hydroxylated monoclinic ZrO2(-111) with 4.5 bridging OH nm⁻², reaction [C4H8O]H* + MoO2Cl2 → [C4H8O]MoOCl2(OH)* at a full inhibitor layer of butanal (bound by butanal + H* → C4H9O*; 3.0 per nm²), less one molecule per cell,, lateral cell area: 1.33 nm²
functional: r2SCAN+rVV10
transition-state Bader charge of the reacting H atom: 0.63 e
transition-state Bader charge of the reacting Mo atom: 2.60 e

amorphous Si3N4, surface groups: 4.3 NH2/nm² + 4.3 NH/nm², reaction N-H* + MoCl5 → N-MoCl4* + HCl at a full inhibitor layer of 1,2,4-triazole (bound by triazole + NH2* → C2H2N3* + NH3; 3.4 per nm²), less one molecule per cell,, lateral cell area: 1.16 nm²
functional: r2SCAN+rVV10
remark: an unconfirmed saddle; one patch of a glass that a learned potential made; the slab has a lower form
transition-state Bader charge of the reacting H atom: 0.38 e
transition-state Bader charge of the reacting Mo atom: 2.12 e
transition-state Bader charge of the reacting Cl atom: -0.39 e

α-cristobalite SiO2(101) terminated by 4.9 non-geminal single silanol groups per nm², reaction O-H* + Cu(acac)2 → O-Cu(acac)* + Hacac (first ligand exchange), 1.63 nm² slab cell
functional: r2SCAN+rVV10
transition-state Bader charge of the reacting H atom: 0.66 e
transition-state Bader charge of the reacting Cu atom: 1.27 e

OH-terminated a-WO3 (4.1 OH/nm²) as a model for tungsten native oxide, reaction O-H* + HfCpCl3 → O-HfCl3* + CpH (HfCpCl3 = trichloro(cyclopentadienyl)hafnium), lateral cell area: 1.46 nm²
functional: r2SCAN+rVV10
remark: one patch of a glass that a learned potential made
transition-state Bader charge of the reacting H atom: 0.41 e
transition-state Bader charge of the reacting Hf atom: 2.50 e

amorphous Al2O3 with 7.2 OH per nm², reaction O-H* + MoO2Cl2 → O-MoO2Cl* + HCl at a full inhibitor layer of trichloro(propyl)silane (bound by Si(nPr)Cl3 + H* → SiC3H7Cl2* + HCl; 2.7 per nm²), less one molecule per cell,, 1.11 nm² cell
functional: r2SCAN+rVV10
remark: one patch of a glass that a learned potential made; the slab has a lower form
transition-state Bader charge of the reacting H atom: 0.61 e
transition-state Bader charge of the reacting Mo atom: 2.57 e
transition-state Bader charge of the reacting Cl atom: -0.67 e

amorphous HfO2 with 6.7 OH/nm², reaction O-H* + RuO4 → O-RuO3(OH)*, lateral cell area: 1.19 nm²
functional: r2SCAN+rVV10
remark: one patch of a glass that a learned potential made
transition-state Bader charge of the reacting H atom: 0.62 e
transition-state Bader charge of the reacting Ru atom: 2.44 e

GaN(0001), with OH on three in four of the top Ga atoms and H2O on the rest, reaction O-H* + MoO2Cl2 → O-MoO2Cl* + HCl (first ligand exchange), 1.05 nm² slab cell
functional: r2SCAN+rVV10
remark: other bonds change too; the polar slab has an unscreened field
transition-state Bader charge of the reacting H atom: 0.48 e
transition-state Bader charge of the reacting Mo atom: 2.61 e
transition-state Bader charge of the reacting Cl atom: -0.54 e

amorphous TiO2 with 4.1 OH/nm², reaction O-H* + MoO2Cl2 → O-MoO2Cl* + HCl at a full inhibitor layer of (dimethylamino)trimethylsilane (bound by SiMe3(NMe2) + H* → SiC3H9* + C2H7N; 3.4 per nm²), less one molecule per cell,, lateral cell area: 1.46 nm²
functional: r2SCAN+rVV10
remark: one patch of a glass that a learned potential made
transition-state Bader charge of the reacting H atom: 0.53 e
transition-state Bader charge of the reacting Mo atom: 2.60 e
transition-state Bader charge of the reacting Cl atom: -0.61 e

amorphous Ta2O5 with 4.7 OH/nm², reaction O-H* + MoF6 → O-MoF5* + HF, lateral cell area: 1.27 nm²
functional: r2SCAN+rVV10
remark: one patch of a glass that a learned potential made; other bonds change too; the slab has a lower form
transition-state Bader charge of the reacting H atom: 0.71 e
transition-state Bader charge of the reacting Mo atom: 3.13 e
transition-state Bader charge of the reacting F atom: -0.75 e

TiN(111) with a full monolayer of O at the next-layer N lattice sites and 1/3 ML H bonded to O, reaction O-H* + MoCl5 → O-MoCl4* + HCl, lateral cell area: 0.93 nm²
functional: r2SCAN+rVV10
remark: the saddle may be that of another motion
transition-state Bader charge of the reacting H atom: 0.34 e
transition-state Bader charge of the reacting Mo atom: 1.77 e
transition-state Bader charge of the reacting Cl atom: -0.26 e

4H-SiC(000-1) with all other sites capped by H, reaction C3H8(g) → CH(CH3)2* + H* (dissociative adsorption) at two neighbouring top atoms (bare C and bare C), 0.98 nm² slab cell
functional: r2SCAN+rVV10
transition-state Bader charge of the reacting H atom: 0.15 e

hydroxylated wurtzite ZnO(0001) with 5.6 bridging OH/nm², reaction O-H* + WF6 → O-WF5* + HF (first ligand exchange), 1.08 nm² slab cell
functional: r2SCAN+rVV10
remark: the polar slab has an unscreened field
transition-state Bader charge of the reacting H atom: 0.66 e
transition-state Bader charge of the reacting W atom: 3.37 e
transition-state Bader charge of the reacting F atom: -0.72 e